Formula; Space group; Case; Theory; Result
Al4CON2(102) slab; I-42m; Al4CON2 termination above Al4CON2; r²SCAN; "position of filled surface states above the valence band edge 1.19 eV; directionally averaged tensile surface stress -0.6 N/m"
SrB2S4(120) slab; P21/c; 2 S termination above SrS; r²SCAN; "position of filled surface states above the valence band edge 0.38 eV; directionally averaged tensile surface stress 0.9 N/m"
BiCu3S3; P212121; (010) surface, ending in CuS over Cu; r²SCAN; "position of filled surface states above the valence band edge 0.10 eV; directionally averaged tensile surface stress -0.1 N/m"
MgHfN2; I41/amd; (001) surface, ending in N over MgHf; r²SCAN; "position of filled surface states above the valence band edge 0.20 eV; directionally averaged tensile surface stress 3.7 N/m"
MgH2Se2O8(001) slab; P21/c; a half-occupied layer of Mg termination above O; r²SCAN; "position of filled surface states above the valence band edge 0.63 eV; directionally averaged tensile surface stress -0.4 N/m"
ordered BaTe0.2Se0.8(001) slab; Immm; a half-occupied layer of BaTe termination above Se; r²SCAN+rVV10; "position of filled surface states above the valence band edge 0.28 eV; directionally averaged tensile surface stress 0.4 N/m"
La2CuSbS5(100) slab; Ima2; a half-occupied layer of LaSbS termination above 2 S; r²SCAN; "position of filled surface states above the valence band edge 0.13 eV; directionally averaged tensile surface stress 0.9 N/m"
CrThS3(100) slab; Pnma; 2 S termination above Th and S; r²SCAN; "position of filled surface states above the valence band edge 0.14 eV; directionally averaged tensile surface stress 0.3 N/m"
LuCuO2; R-3m; (11-20) surface, ending in LuCuO2 over LuCuO2; r²SCAN; "position of filled surface states above the valence band edge 0.28 eV; energy of the lowest unoccupied surface state below the CBM 0.24 eV; directionally averaged tensile surface stress -0.1 N/m"
CdSbS2Br(101) slab; C2/m; S termination above S and Br; r²SCAN; "position of filled surface states above the valence band edge 0.12 eV; energy of the lowest unoccupied surface state below the CBM 0.51 eV; directionally averaged tensile surface stress 0.4 N/m"
yttrium(III) iodide (YI3); R-3; (10-11) slab, I termination above I and Y; r²SCAN+rVV10; "position of filled surface states above the valence band edge 0.26 eV; directionally averaged tensile surface stress -0.1 N/m"
La2AgF8; C2/m; (010) surface, ending in F over La; r²SCAN; "position of filled surface states above the valence band edge 0.23 eV; directionally averaged tensile surface stress 0.9 N/m"